First-principles data

[r2SCAN ΔSCF] amorphous In-Zn oxide (In:Zn = 1:2), metal atom (of those within 4 Å) whose 1s level changes most at interstitial H (charge +1) (remark: not checked against measurements; a learned potential made the glass; some sites include a lasting rearrangement of the glass): 1-standard-deviation spread of the In 3d XPS chemical shift over the 6 sites at which that atom is indium = 0.18 eV
[LAK ΔSCF on r2SCAN geometries] amorphous multicomponent oxide with In, Ga and Zn cations in a mole ratio of 1:3:2, metal with a share of the trapped electrons at an O vacancy holding one H (charge -1; with two electrons trapped on metals) (remark: not checked against measurements; a learned potential made the glass; some sites may ionize in a larger cell; some sites include a lasting rearrangement of the glass; most sites are probably less stable than at charge +1): 1-standard-deviation spread of the In 3d XPS chemical shift over the 13 sites at which that atom is indium = 0.27 eV, 1-standard-deviation spread of the Zn 2p XPS chemical shift over the 11 sites at which that atom is zinc = 0.45 eV